## aminated (001) facet of monoclinic HfO2 with bridge sites occupied by NH2 at 3.8 groups/nm² and OH at 3.8 groups/nm², reaction N-H* + RuO4 → N-RuO3(OH)* (with one of the surface's N pulled off it and onto the Ru in the product's settled form), supercell area of 1.06 nm²
r2SCAN+rVV10 results
remark: this method missed its lab check on barriers; includes a rearrangement of the surface; the slab has a lower form
activation barrier (from the adsorbed state): 1.56 eV

## amorphous SiO2 with 4.1 OH per nm², reaction AlH3(NMe3) → AlH3* + NMe3 (AlH3(NMe3) = trihydrido(trimethylamine)aluminium), 1.45 nm² cell
r2SCAN+rVV10 results
remark: one patch of a glass that a learned potential made; the saddle may be that of another motion; the slab has a lower form
Al-O distance at the transition state (a bond that the reaction forms): 1.98 Å
Al-N distance at the transition state (a bond that the reaction breaks): 3.65 Å
lower bound on the transition state's imaginary frequency: 59 cm-1

## clean TiN(100), reaction [C6H6N]* + CCTBA → [C6H6N]Co2(CO)5(C6H10)* + CO (CCTBA = dicobalt hexacarbonyl tert-butylacetylene) at a full inhibitor layer of aniline (bound by aniline → C6H6N* + ½ H2; 4.5 per nm²), less one molecule per cell,, in-plane cell area 1.78 nm², pressure of the gas 10 Pa
transition-state theory on r2SCAN+rVV10 results
remark: not checked against measurements; from a constrained structure, not a true saddle; with estimated vibrations
Arrhenius activation energy of the reaction from the adsorbed state (250 °C): 2.88 eV
log10 of the prefactor of the reaction from the adsorbed state in s⁻¹ (250 °C): 12.9
log10 of the rate constant of the reaction from the adsorbed state in s⁻¹ (250 °C): -14.8
log10 of the reaction probability per collision (250 °C): -26.5